Computed values

Calculations on a nanosheet of Ge2TeSe in Pmc21 (1L) with PBE0@PBE yield an electron affinity of 3.01 eV. Calculations on a nanosheet of GeSb2Se2Te2 in R3m (2-layer slab) with DFT (r2SCAN) (remark: doubtful) yield an electron affinity of 4.58 eV. Calculations on the (11-20) surface of ScAlN2 in R-3m (7.6 Å film) with DFT (PBE) yield an electron affinity of 3.25 eV. Calculations on columbite TiO2(001) (7.4 Å thick) with DFT (PBE) yield an electron affinity of 4.51 eV. In the lab, TiO2 (rutile, P42/mnm) shows an electron affinity of 3.9 eV (approximate). With DFT (PBEsol), we obtain for TiSnSe4(110) in Imma (5.2 Å thick) an electron affinity of 5.14 eV. With DFT-LDA, we obtain for the (100) surface of cassiterite (SnO2) (9.5 Å thick) an electron affinity of 7.03 eV. Experimentally, SnO2 (P42/mnm) has an electron affinity of 4.8 eV. Calculations on a nanosheet of BiSbSTe2 in R3m (1L) with PBEsol+D3(BJ) (remark: doubtful) yield an electron affinity of 3.86 eV. With DFT (PBEsol), we obtain for α-cristobalite GeO2(100) (9.9 Å thick) an electron affinity of 5.07 eV.